Computed values

Sr2RhO3 (space group No. 71) by HSE → calculated direct band gap 1.37 eV
Li5Cu2Ni3O10 (space group No. 2) by r²SCAN → calculated direct band gap 0.40 eV